compound	space group	system	method	remark	result
CoSi2 (cobalt silicide)	Fm-3m	In interstitial	PBEsol on r2SCAN geometries	not checked against measurements; it pushes an atom of Si off its site	solution energy of In relative to bulk In 3.17 eV
interstitial Ag in amorphous Zr2Al2O7	-	net charge +2, Fermi energy at midgap, cell average over ground-state sites	PBEsol on r2SCAN geometries	not checked against measurements; a learned potential made the glass	solution energy relative to bulk Ag 3.16 eV; insertion energy relative to an isolated Ag atom 0.08 eV
MoP (molybdenum phosphide)	P-6m2	K on the Mo site	r²SCAN	not checked against measurements	defect formation energy of dissolved K, chemical potentials fixed by bulk K and bulk Mo 5.31 eV
HfC (hafnium carbide)	Fm-3m	Cd on the C site, chemical potentials bounded by the elemental phases or spontaneous vacancy formation, competing compounds not considered	r²SCAN	not checked against measurements	Cd impurity formation energy in the Hf-rich limit, referenced to bulk Cd 4.70 eV; Cd impurity formation energy in the C-rich limit, referenced to bulk Cd 6.15 eV
Re	P6_3/mmc	F interstitial, lowest-energy site, F coordinated by 4 Re, F from HF with H2 released	RPBE on rescaled r2SCAN geometries	not checked against measurements	solution energy without ZPE correction 5.18 eV; heat of solution with the ZPE correction calculated in r2SCAN 5.17 eV
interstitial Ni in amorphous Y2Si2O7	-	net charge +3, Fermi energy at midgap, cell average over ground-state sites	HSE06 on r2SCAN geometries	not checked against measurements; a learned potential made the glass	insertion energy relative to an isolated Ni atom -0.64 eV
TiSi2	Cmcm	Br trapped at a vacancy of Si, the lowest of the inequivalent Si sites, Br next to 4 Ti and 8 Si, including the vacancy's formation, Br taken from Br2 gas, removed Si referred to the pure element	PBEsol on rescaled r2SCAN geometries	not checked against measurements	solution energy without ZPE correction 2.90 eV; heat of solution with the ZPE correction calculated in r2SCAN 2.92 eV
Ti2AlC (titanium aluminum carbide)	P6_3/mmc	vanadium on the Al site	r²SCAN	not checked against measurements	defect formation energy of dissolved V, chemical potentials fixed by bulk V and bulk Al 1.75 eV
intermetallic Ru2Al3	I4/mmm	one He atom captured by the Ru monovacancy, He neighbors: 9 Al + 5 Ru, incl. vacancy formation energy, μ(He) from He(g), μ(Ru) from elemental Ru	RPBE on rescaled r2SCAN geometries	not checked against measurements	solution energy without ZPE correction 3.91 eV; heat of solution with the ZPE correction calculated in r2SCAN 4.00 eV
interstitial Mg in amorphous Na2Si2O5	-	net charge +2, Fermi energy at midgap, cell average over ground-state sites	PBEsol on r2SCAN geometries	not checked against measurements; a learned potential made the glass	solution energy relative to bulk Mg -2.65 eV; insertion energy relative to an isolated Mg atom -4.37 eV
IrAl	Pm-3m	Br trapped at a vacancy of Ir, Br next to 8 Al and 5 Ir, including the vacancy's formation, Br taken from Br2 gas, removed Ir referred to the pure element	r²SCAN	not checked against measurements; the real crystal is probably full of vacancies, unlike this ideal one	solution energy without ZPE correction 6.41 eV; zero-point-corrected energy of solution ΔE_sol 6.42 eV
RhSi (rhodium silicide)	Pnma	Ru interstitial	r²SCAN	not checked against measurements; it pushes an atom of Rh off its site	solution energy of Ru relative to bulk Ru 3.09 eV
ZrB2 (zirconium boride)	P6/mmm	Nb interstitial	r²SCAN	not checked against measurements; may not be converged with the cell's size; it pushes an atom of B off its site	solution energy of Nb relative to bulk Nb 13.27 eV
GeSe2 (amorphous)	-	one Xe atom, min.-energy site, 1 cell, d(center–nearest atom) = 3.31 Å in pristine glass, min. contact d(Xe···Se) = 3.61 Å	rev-vdW-DF2 on r2SCAN+rVV10 geometries	not checked against measurements; a learned potential made the glass	insertion energy (from the gas phase, negative when bound) -0.09 eV
intermetallic Ni2Al3	P-3m1	Br interstitial, energetically most favorable site, gaseous Br2 as the Br reservoir	r2SCAN+rVV10 on rescaled r2SCAN geometries	not checked against measurements; the lowest interstitial has a host atom off its site, which may take a high barrier to reach	solution energy without ZPE correction 3.17 eV; heat of solution with the ZPE correction calculated in r2SCAN 3.19 eV
Ta2N (tantalum nitride)	P-31m	Ga interstitial	RPBE on r2SCAN geometries	not checked against measurements; it pushes an atom of N off its site	solution energy of Ga relative to bulk Ga 5.50 eV
an extra Ge atom in amorphous Ta75Si25	-	relaxed from the largest voids, mean over sites	PBEsol on r2SCAN geometries	not checked against measurements; a learned potential made the glass	solution energy relative to bulk Ge 0.58 eV
intermetallic AuAl2	Fm-3m	Ti on the Au site, chemical potentials bounded by the elemental phases or spontaneous vacancy formation, competing compounds not considered	optB86b-vdW on r2SCAN geometries	not checked against measurements	Ti impurity formation energy in the Au-rich limit, referenced to bulk Ti 3.39 eV; Ti impurity formation energy in the Al-rich limit, referenced to bulk Ti 2.06 eV
TiSi	Pnma	Zr on Ti's site, rich limits set by the pure elements or spontaneous vacancies, ignoring other compounds	optB86b-vdW on r2SCAN geometries	not checked against measurements	Zr impurity formation energy in the Ti-rich limit, referenced to bulk Zr -0.05 eV; Zr impurity formation energy in the Si-rich limit, referenced to bulk Zr -1.59 eV
interstitial Rh in amorphous GeS2	-	for q = 0, averaged over cells with only the lowest-energy site of each counted	DD-PBE0 on r2SCAN geometries	not checked against measurements; a learned potential made the glass; the guest binds to a flaw of the glass in some cells; the glass settled further in some cells	insertion energy relative to an isolated Rh atom -4.95 eV
W2N (tungsten nitride)	I4_1/amd	Si interstitial	optB86b-vdW on r2SCAN geometries	not checked against measurements; the host's order may not be its lowest; a lower, disordered structure isn't counted	solution energy of Si relative to bulk Si 4.18 eV
amorphous SnO2	-	one H2O molecule, at one cell's lowest site, centred 1.91 Å from the nearest atom of the undisturbed glass, closest contact H to O 1.34 Å	PBE0-D3(BJ) on r2SCAN+rVV10 geometries	not checked against measurements; a learned potential made the glass; for the intact gas, which may also react with the glass	insertion energy (from the gas phase, negative when bound) -0.79 eV
an extra Sb atom in amorphous Ni50Ta50	-	relaxed from the largest voids, mean over sites	PBEsol on r2SCAN geometries	not checked against measurements; a learned potential made the glass	solution energy relative to bulk Sb 0.52 eV
W2C	P-31m	Ir on C's site, the lowest of the inequivalent sites, rich limits set by the pure elements or spontaneous vacancies, ignoring other compounds	RPBE on r2SCAN geometries	not checked against measurements	Ir impurity formation energy in the W-rich limit, referenced to bulk Ir 4.32 eV; Ir impurity formation energy in the C-rich limit, referenced to bulk Ir 4.42 eV